{"compound": "H2SO4-induced splitting of SiF3-OSi(OH)3 (SiO2 model cluster) at its Si–O bond under aqueous conditions", "system": "3 further explicit waters, etchant at 1 mol/L, its parts already together, associative path", "method": "LC-ωPBE-D3(BJ)/SMD//B3LYP-D4", "remark": "this method missed its lab check; no saddle was found, so a constrained structure stands in for it", "first transition-state free energy referenced to the reactants at infinite separation (silicon–oxygen bond formation, 25 °C) [kJ/mol]": 41.1}
{"compound": "aqueous reaction Si(CH3)(OH)2-OSiH3 + H2O (Si–O cleavage, low-k organosilicate cluster model)", "system": "3 further explicit waters, in pure water, associative path", "method": "ωB97M-V/C-PCM//B3LYP-D4", "remark": "this method missed its lab check; in ωB97M-V/SMD it lies below a neighboring minimum, so is no barrier from that side", "free energy of TS1 with respect to the isolated reactants at 25 °C (Si–O formation with 2 H transfers) [kJ/mol]": 109.6, "ΔG‡ of the second TS (Si–O scission with H transfer, 25 °C) measured from the separated reactants [kJ/mol]": 107.2}
{"compound": "wet-etch step in which HF and H3O⁺ in water jointly break the Ge-O bond of the GeO2 cluster model GeF3-OGe(OH)3", "system": "3 further explicit waters, etchant at 1 mol/L, its parts already together, associative path", "method": "ωB97M-V/C-PCM//B3LYP-D4", "remark": "this method missed its lab check; in ωB97M-V/SMD it lies below a neighboring minimum, so is no barrier from that side", "first transition-state free energy referenced to the reactants at infinite separation (germanium–oxygen bond formation, 25 °C) [kJ/mol]": 41.0, "ΔG(TS3, H transfer) vs. separated reactants at 25 °C [kJ/mol]": -34.3}
{"compound": "aqueous reaction Si(OSiH3)(OH)2-CH3 + H2O (Si–C cleavage, low-k organosilicate cluster model)", "system": "3 further explicit waters, in pure water, associative path", "method": "r2SCAN-D4/SMD//B3LYP-D4", "remark": "this method missed its lab check; in ωB97M-V/SMD it lies below a neighboring minimum, so is no barrier from that side", "free energy of TS1 with respect to the isolated reactants at 25 °C (Si–O formation with 2 H transfers) [kJ/mol]": 86.0}
{"compound": "wet-etch step in which aqueous H2PO4⁻ breaks the Si-O bond of the SiO2 cluster model SiF3-OSi(OH)3", "system": "3 further explicit waters, etchant at 1 mol/L, associative path", "method": "PBE0-D3(BJ)/SMD//B3LYP-D4", "remark": "this method missed its lab check; no saddle was found, so a constrained structure stands in for it", "first transition-state free energy referenced to the reactants at infinite separation (silicon–oxygen bond formation, 25 °C) [kJ/mol]": -2.9}
{"compound": "aqueous oxidation of the Si-H bond of Si-H at a corner of a ten-atom cage cut from silicon and capped with H, as on a (111) face (a cluster model of silicon) by H2O2", "system": "3 further explicit waters, etchant at 1 mol/L, multistep oxidation", "method": "ωB97M-V/SMD//B3LYP-D4", "remark": "this method missed its lab check; in ωB97M-V/SMD it lies below a neighboring minimum, so is no barrier from that side", "free energy of TS1 with respect to the isolated reactants at 25 °C (Si–O formation with 2 H transfers) [kJ/mol]": 105.2}
{"compound": "cleavage of the Si–O bond in the Ga silicate model cluster Si(OH)3-OGa(OH)2(H2O) by aqueous HF2⁻", "system": "3 further explicit waters, etchant at 1 mol/L, associative path", "method": "PBE0-D3(BJ)/SMD//B3LYP-D4", "remark": "this method missed its lab check; in ωB97M-V/SMD it lies below a neighboring minimum, so is no barrier from that side; includes the metal's uptake of water; the metal may hold too few waters; forms with a further bridge, which can be much lower, were left out", "first transition-state free energy referenced to the reactants at infinite separation (silicon–fluorine bond formation, 25 °C) [kJ/mol]": 27.2}
{"compound": "H3PO4-assisted hydrolysis of the Si–O bond in the SiO2 cluster model SiF3-OSi(OH)3 in aqueous solution", "system": "3 further explicit waters, etchant at 1 mol/L, associative path", "method": "PBE0-D3(BJ)/SMD//B3LYP-D4", "remark": "this method missed its lab check; no saddle was found, so a constrained structure stands in for it", "first transition-state free energy referenced to the reactants at infinite separation (silicon–oxygen bond formation, 25 °C) [kJ/mol]": 17.2}
{"compound": "aqueous-phase scission of the Si-C linkage by F⁻ in the SiF3-CH3 cluster representing a low-κ organosilicate dielectric", "system": "4 further explicit waters, etchant at 1 mol/L, associative path", "method": "PBE0-D3(BJ)/SMD//B3LYP-D4", "remark": "this method missed its lab check; no saddle was found, so a constrained structure stands in for it; in ωB97M-V/SMD it lies below a neighboring minimum, so is no barrier from that side", "first transition-state free energy referenced to the reactants at infinite separation (silicon–fluorine bond formation, 25 °C) [kJ/mol]": 31.1}
{"compound": "aqueous-phase Si-C bond scission by acidic hydrolysis (H3O⁺) in the SiF3-CH2SiH3 cluster model of SiC or SiCO", "system": "3 further explicit waters, etchant at 1 mol/L, associative path", "method": "PBE0-D3(BJ)/SMD//B3LYP-D4", "remark": "this method missed its lab check; in ωB97M-V/SMD it lies below a neighboring minimum, so is no barrier from that side; the vibrations don't confirm a saddle; probably too high, as the hydronium must stay beside the bond", "first transition-state free energy referenced to the reactants at infinite separation (silicon–oxygen bond formation, 25 °C) [kJ/mol]": 64.0}
{"compound": "cleavage of the Si–O bond by aqueous F⁻ in the SiF3-OSi(OH)2F cluster model of SiO2", "system": "3 further explicit waters, etchant at 1 mol/L, associative path", "method": "ωB97M-V/C-PCM//B3LYP-D4", "remark": "this method missed its lab check; no saddle was found, so a constrained structure stands in for it; in ωB97M-V/SMD it lies below a neighboring minimum, so is no barrier from that side", "first transition-state free energy referenced to the reactants at infinite separation (silicon–fluorine bond formation, 25 °C) [kJ/mol]": 3.6}
{"compound": "the aqueous cleavage of the Ga-As bond of Ga(OH)2(H2O)-AsH2 (a cluster model of GaAs) by OH⁻", "system": "6 further explicit waters, etchant at 1 mol/L, hydrolysis", "method": "LC-ωPBE-D3(BJ)/SMD//B3LYP-D4", "remark": "this method missed its lab check; no saddle was found, so a constrained structure stands in for it; includes the metal's uptake of water; the metal may hold too few waters", "Gibbs energy of the first transition state relative to the separated reactants (Ga-As breaks, 25 °C) [kJ/mol]": 21.4}
{"compound": "the aqueous oxidation of the Ge-Si bond of GeH-Si at a corner of a ten-atom cage cut from silicon and capped with H, as on a (111) face, with Si elsewhere (a cluster model of SiGe) by H2O2", "system": "3 further explicit waters, etchant at 1 mol/L, multistep oxidation", "method": "ωB97M-V/SMD//B3LYP-D4", "remark": "this method missed its lab check; in ωB97M-V/SMD it lies below a neighboring minimum, so is no barrier from that side", "free energy of TS1 with respect to the isolated reactants at 25 °C (Si–O formation with 2 H transfers) [kJ/mol]": 94.0}
{"compound": "HF attack on cyclic SiF2O(SiH2O) (a molecular model of strained SiO2) in aqueous solution with cleavage of the Si–O bond at SiF2-O", "system": "3 further explicit waters, etchant at 1 mol/L, associative path", "method": "r2SCAN-D4/SMD//B3LYP-D4", "remark": "this method missed its lab check; no saddle was found, so a constrained structure stands in for it", "free energy of TS1 with respect to the isolated reactants at 25 °C (Si–O formation with 2 H transfers) [kJ/mol]": 30.5}
{"compound": "aqueous cleavage of the Si-O bond of Si(CH2Cl)(OH)2-OSiH3 (a cluster model of a low-k film or a silane's monolayer) by acid hydrolysis with H3O⁺", "system": "3 further explicit waters, etchant at 1 mol/L, associative path", "method": "PBE0-D3(BJ)/SMD//B3LYP-D4", "remark": "this method missed its lab check; in ωB97M-V/SMD it lies below a neighboring minimum, so is no barrier from that side; probably too high, as the hydronium must stay beside the bond", "Gibbs free energy difference ΔG at 25 °C of transition state 1 (Si-O formation accompanied by H transfer) with respect to the sum of the isolated reactants [kJ/mol]": 86.4}
{"compound": "wet chemical oxidation of the Si-Si bond in silicon (cluster model Si(OH)3-SiH2OH) by aqueous HO2⁻", "system": "3 further explicit waters, etchant at 1 mol/L, multistep oxidation", "method": "ωB97M-V/SMD//B3LYP-D4", "remark": "this method missed its lab check; no saddle was found, so a constrained structure stands in for it", "first transition-state free energy referenced to the reactants at infinite separation (silicon–oxygen bond formation, 25 °C) [kJ/mol]": 12.8}
{"compound": "splitting of Ge(OH)3-OGeH3 (GeO2 model cluster) at the Ge–O bond by H2O2 (its O–O bond remaining unbroken) under aqueous conditions", "system": "3 further explicit waters, etchant at 1 mol/L, associative path", "method": "ωB97M-V/C-PCM//B3LYP-D4", "remark": "this method missed its lab check; the vibrations don't confirm a saddle", "first transition-state free energy referenced to the reactants at infinite separation (germanium–oxygen bond formation, 25 °C) [kJ/mol]": 42.3}
{"compound": "the aqueous cleavage of the Si-O bond of Si(OSi(OH)3)F2-OSi(OH)3 (a cluster model of SiO2) by H3PO4", "system": "3 further explicit waters, etchant at 1 mol/L, associative path", "method": "r2SCAN-D4/SMD//B3LYP-D4", "remark": "this method missed its lab check; in ωB97M-V/SMD it lies below a neighboring minimum, so is no barrier from that side", "first transition-state free energy referenced to the reactants at infinite separation (silicon–oxygen bond formation, 25 °C) [kJ/mol]": 12.7}
{"compound": "H3O⁺-assisted cleavage of the Si–N bond of Si(OH)3-NHSi(OH)3 (a Si3N4 model cluster) by HF in water", "system": "3 further explicit waters, etchant at 1 mol/L, its parts already together, associative path", "method": "ωB97M-V/C-PCM//B3LYP-D4", "remark": "this method missed its lab check; in ωB97M-V/SMD it lies below a neighboring minimum, so is no barrier from that side", "free energy of TS1 with respect to the isolated reactants at 25 °C (Si–F formation with 2 H transfers) [kJ/mol]": 11.3}
{"compound": "reaction in which H2O2 in water oxidizes the silicon–germanium bond of the SiGe model cluster SiH2(OH)-GeH3", "system": "3 further explicit waters, etchant at 1 mol/L, multistep oxidation", "method": "r2SCAN-D4/SMD//B3LYP-D4", "remark": "this method missed its lab check; in ωB97M-V/SMD it lies below a neighboring minimum, so is no barrier from that side", "free energy of TS1 with respect to the isolated reactants at 25 °C (Si–O formation with 2 H transfers) [kJ/mol]": 59.4, "Gibbs free energy of TS2 (2 H transfers) relative to the separated reactants at 25 °C [kJ/mol]": 57.0}
{"compound": "reaction in which Br2 in water oxidizes the gallium–arsenic bond of the GaAs model cluster Ga(OH)2(H2O)-AsH2", "system": "3 further explicit waters, etchant at 1 mol/L, multistep oxidation", "method": "LC-ωPBE-D3(BJ)/SMD//B3LYP-D4", "remark": "this method missed its lab check; no saddle was found, so a constrained structure stands in for it; includes the metal's uptake of water; the metal may hold too few waters", "Gibbs energy of the first transition state relative to the separated reactants (As-Br forms and Br-Br breaks, 25 °C) [kJ/mol]": 10.6}
{"compound": "aqueous oxidation of the Si-H bond of Si(AsH2)(SiH3)(OH)-H (a cluster model of silicon with arsenic) by H2O2", "system": "3 further explicit waters, etchant at 1 mol/L, multistep oxidation", "method": "ωB97M-V/C-PCM//B3LYP-D4", "remark": "this method missed its lab check; in ωB97M-V/SMD it lies below a neighboring minimum, so is no barrier from that side", "Gibbs free energy difference ΔG at 25 °C of transition state 1 (Si-O formation accompanied by H transfer) with respect to the sum of the isolated reactants [kJ/mol]": 68.0}
{"compound": "wet-etch step in which aqueous OH⁻ breaks the Si-O bond of the SiO2 cluster model SiF3-OSi(OSiH3)3", "system": "3 further explicit waters, etchant at 1 mol/L, associative path", "method": "ωB97M-V/SMD//B3LYP-D4", "remark": "this method missed its lab check; no saddle was found, so a constrained structure stands in for it", "Gibbs free energy difference ΔG at 25 °C of transition state 1 (Si-O formation accompanied by H transfer) with respect to the sum of the isolated reactants [kJ/mol]": 34.7}
{"compound": "attack by HF2⁻(aq) on the SiON model cluster SiF3-OSi(NH2)3 with rupture of the Si–O bond", "system": "3 further explicit waters, etchant at 1 mol/L, associative path", "method": "ωB97M-V/C-PCM//B3LYP-D4", "remark": "this method missed its lab check; no saddle was found, so a constrained structure stands in for it", "Gibbs free energy difference ΔG at 25 °C of transition state 1 (Si-O formation accompanied by H transfer) with respect to the sum of the isolated reactants [kJ/mol]": 46.0}
{"compound": "aqueous Si–N bond cleavage in Si(NH2)2F-NHSiH3 (Si3N4 cluster model) by H2O with the assistance of H2SO4", "system": "3 further explicit waters, etchant at 1 mol/L, its parts already together, associative path", "method": "ωB97M-V/SMD//B3LYP-D4", "remark": "this method missed its lab check; in ωB97M-V/SMD it lies below a neighboring minimum, so is no barrier from that side", "first transition-state free energy referenced to the reactants at infinite separation (silicon–oxygen bond formation, 25 °C) [kJ/mol]": 3.1, "Gibbs free energy of the fourth transition state (H transfer) relative to the separated reactants at 25 °C [kJ/mol]": -70.1, "Gibbs energy of the eighth transition state relative to the separated reactants (H transfer, 25 °C) [kJ/mol]": -102.2}
{"compound": "Ge-H scission by OH⁻ (aq., GeH(SiH3)F-H cluster for SiGe)", "system": "3 further explicit waters, etchant at 1 mol/L, associative path", "method": "ωB97M-V/SMD//B3LYP-D4", "remark": "this method missed its lab check; no saddle was found, so a constrained structure stands in for it", "first transition-state free energy referenced to the reactants at infinite separation (germanium–oxygen bond formation, 25 °C) [kJ/mol]": 38.2}
{"compound": "Ge-H scission by H2O (aq., Ge(SiH3)(OH)2-H cluster for SiGe)", "system": "3 further explicit waters, in pure water, associative path", "method": "PBE0-D3(BJ)/SMD//B3LYP-D4", "remark": "this method missed its lab check; in ωB97M-V/SMD it lies below a neighboring minimum, so is no barrier from that side", "free energy of TS1 with respect to the isolated reactants at 25 °C (Ge–O formation with 2 H transfers) [kJ/mol]": 85.6}
{"compound": "the aqueous cleavage of the Si-O bond of Si(OH)3-OH by H2O2 (keeping its O-O bond)", "system": "3 further explicit waters, etchant at 1 mol/L, associative path", "method": "ωB97M-V/SMD//B3LYP-D4", "remark": "this method missed its lab check; in ωB97M-V/SMD it lies below a neighboring minimum, so is no barrier from that side", "Gibbs free energy difference ΔG at 25 °C of transition state 1 (Si-O formation accompanied by H transfer) with respect to the sum of the isolated reactants [kJ/mol]": 72.9, "Gibbs free energy of the second transition state (H transfer) relative to the separated reactants at 25 °C [kJ/mol]": 72.4}
{"compound": "aqueous-phase hydrolytic Si–Cl bond scission facilitated by HF in the SiH(SiH3)2–Cl cluster representing a halogen-etched Si surface", "system": "3 further explicit waters, etchant at 1 mol/L, associative path", "method": "ωB97M-V/C-PCM//B3LYP-D4", "remark": "this method missed its lab check; no saddle was found, so a constrained structure stands in for it", "first transition-state free energy referenced to the reactants at infinite separation (silicon–oxygen bond formation, 25 °C) [kJ/mol]": 42.1}
{"compound": "reaction in which aqueous peracetic acid oxidizes the germanium–hydrogen bond of the GeH(SiH3)F-H cluster model for SiGe", "system": "3 further explicit waters, etchant at 1 mol/L, multistep oxidation", "method": "ωB97M-V/SMD//B3LYP-D4", "remark": "this method missed its lab check; no saddle was found, so a constrained structure stands in for it", "first transition-state free energy referenced to the reactants at infinite separation (germanium–oxygen bond formation, 25 °C) [kJ/mol]": 23.0}
{"compound": "scission of the germanium–oxygen bond in Ge(OH)3-OSiH3 (a molecular model for the oxide of SiGe) by HBr in water", "system": "3 further explicit waters, etchant at 1 mol/L, its parts already together, associative path", "method": "LC-ωPBE-D3(BJ)/SMD//B3LYP-D4", "remark": "this method missed its lab check; in ωB97M-V/SMD it lies below a neighboring minimum, so is no barrier from that side", "free energy of TS1 with respect to the isolated reactants at 25 °C (Ge–Br formation with 2 H transfers) [kJ/mol]": 43.0}
{"compound": "Si-Si bond cleavage in SiF3-SiH3 (a cluster model of silicon) by F⁻ in aqueous solution", "system": "3 further explicit waters, etchant at 1 mol/L, associative path", "method": "PBE0-D3(BJ)/SMD//B3LYP-D4", "remark": "this method missed its lab check; no saddle was found, so a constrained structure stands in for it; in ωB97M-V/SMD it lies below a neighboring minimum, so is no barrier from that side", "first transition-state free energy referenced to the reactants at infinite separation (silicon–fluorine bond formation, 25 °C) [kJ/mol]": 35.0}